Calculated properties

Within rev-vdW-DF2, the reaction NH₃* + Cl* → NH₂* + HCl* on Al/Cu-terminated η2-CuAl(001) (axes b < c < a) is found to have a transition-state N–H bond length for the bond being broken of 2.01 Å, a hydrogen-chlorine distance in the activated complex (bond being formed) of 1.33 Å, an absolute value of the transition-state imaginary frequency, frozen slab of 135 cm^-1, a net charge on the adsorbate at the saddle point (Bader partitioning) of -0.88 e and a ΔZPE‡ (forward) of -0.14 eV. the bond-breaking step (CH₃)₃CNH₂* → (CH₃)₃CNH* + hydrogen adatom on molybdenum (110) with a preadsorbed CH₂CHCHCH₂ density of 1.8 nm⁻² (surface cell area 1.12 nm²) was studied in rev-vdW-DF2 (remark: the layer has a lower arrangement that the search missed), where its transition-state N–H bond length for the bond being broken equals 1.32 Å, its absolute value of the transition-state imaginary frequency, frozen slab equals 1266 cm^-1, its net charge on the adsorbate at the saddle point (Bader partitioning) equals -0.38 e and its ΔZPE‡ (forward) equals -0.19 eV. Within rev-vdW-DF2, the surface step NH₃* + I* → NH₂* + HI* on the Ni/Si-terminated (010) surface of NiSi, indexed with axes b < a < c is found to have a transition-state N–H bond length for the bond being broken of 2.40 Å, a hydrogen-iodine distance in the activated complex (bond being formed) of 1.65 Å, an absolute value of the transition-state imaginary frequency, frozen slab of 260 cm^-1, a net charge on the adsorbate at the saddle point (Bader partitioning) of -0.65 e and a ΔZPE‡ (forward) of -0.20 eV. Within rev-vdW-DF2, the elementary step CH₂CNH* → CH₂CN* + H* at the Al/Ru-terminated (110) surface of RuAl is found to have a transition-state N–H bond length for the bond being broken of 1.47 Å, an absolute value of the transition-state imaginary frequency, frozen slab of 1188 cm^-1, a net charge on the adsorbate at the saddle point (Bader partitioning) of -1.03 e and a ΔZPE‡ (forward) of -0.19 eV.